formula & case & method & remark & average initial-state O 1s BE shift vs. the same atoms in the defect-free cell [eV] \\
\hline
amorphous 10:1:1 indium-gallium-zinc oxide & 11 O atoms (those within 4 Å of the defect) at an O vacancy holding one H (charge -1; as H on metal; the missing O was bonded to 4 In; nearest metals In at 2.2 Å, In at 2.4 Å, In at 2.5 Å, In at 2.6 Å and In at 2.6 Å) & r²SCAN & not checked against measurements; a learned potential made the glass; it may ionize in a larger cell; metals trap two of the electrons, and in HSE06 such forms are almost never as stable as charge +1; without the cell's charged background, about 0.2 eV higher per unit of positive charge & 0.07 \\